Simulation summary

Compound & Case & Functional & Remark & Result \\
\hline
gas-phase ligand exchange Pt(acac)2 + AlH(CH3)2 → PtH(acac) + Al(acac)(CH3)2 & acac: acetylacetonate & transition-state theory with Eckart tunneling on ωB97M-V//ωB97X-D3(BJ) & not checked against measurements; overstated, as the saddle lies below the reactants; the pair may be trapped as a complex & log10 of the rate constant in cm³ molecule⁻¹ s⁻¹ (100 °C, high-pressure limit) -12.2; log10 of the rate constant in cm³ molecule⁻¹ s⁻¹ (200 °C, high-pressure limit) -12.8; log10 of the rate constant in cm³ molecule⁻¹ s⁻¹ (300 °C, high-pressure limit) -13.1; log10 of the rate constant in cm³ molecule⁻¹ s⁻¹ (400 °C, high-pressure limit) -13.3 \\
FSG (SiOF) with 7 at.% F (modeled as Si₃₆F₈O₆₈) & one NH3 molecule, static structure, most stable location in one simulation box, center-to-nearest-atom distance in undisturbed glass: 1.19 Å, shortest contact: N···Si 1.97 Å & r2SCAN+rVV10 & the glass is a bond-switching model & harmonic wavenumber of the guest with the glass held still (highest mode) 3550 cm-1; harmonic wavenumber of the guest with the glass held still (2nd highest mode) 3520 cm-1; harmonic wavenumber of the guest with the glass held still (3rd highest mode) 3420 cm-1; harmonic wavenumber of the guest with the glass held still (4th highest mode) 1620 cm-1; harmonic wavenumber of the guest with the glass held still (5th highest mode) 1620 cm-1; harmonic wavenumber of the guest with the glass held still (6th highest mode) 1300 cm-1 \\
InGaZnO₄ with an amorphous structure & mean spectrum of 8 random O atoms, quenched, defect-free, sample ID 1, 1 eV broadening applied, energy calibrant: measured ZnO peak & r2SCAN with half a core hole & not checked against measurements; a learned potential made the glass & peak cross-section of the O K-edge absorption (the only peak) 0.93 Mb \\
bare Ru(0001) surface & reaction C2H3O2* + NH3 → AcOH + NH2* at a full inhibitor layer of acetic acid (bound by AcOH → C2H3O2* + ½ H2; 7.6 per nm²), lateral cell area: 1.57 nm² & r2SCAN+rVV10 & this method missed its lab check on layers' densities and losses & transition-state energy (relative to the separated reactants) 0.85 eV; reaction energy (from the separated reactants to the adsorbed products) 0.72 eV; reaction energy (from the separated reactants to the separated products) 1.33 eV; desorption energy of the gaseous product 0.61 eV \\
wurtzite GaN with Sc on 50% of the cation sites & (0001) film at -1% biaxial strain, one quasi-random Ga24Sc24N48 cell, single domain & DFT (PBEsol) & not checked against measurements & elastic constant C11 259 GPa; elastic constant C12 148 GPa; elastic constant C13 129 GPa; elastic constant C33 166 GPa; elastic constant C44 71 GPa \\
gas-phase dissociative ionization e⁻ + Al(vinyl)Cl → AlCl⁺ + C2H3 + 2 e⁻ & - & r2SCAN-D4//ωB97X-D3(BJ) & not checked against measurements & thermochemical threshold energy at 0 K 10.89 eV \\
gas-phase dissociation Ir(EtCp)⁻ → Ir⁻ + EtCp & - & ωB97M-V//ωB97X-D3(BJ) & not checked against measurements & dissociation energy at 0 K 2.58 eV \\
isolated Cu adatom on Ta(110) with 25% W in the top layer & - & r2SCAN+rVV10 & not checked against measurements; the added element's arrangement is assumed & hopping diffusion barrier in the easiest direction 0.510 eV \\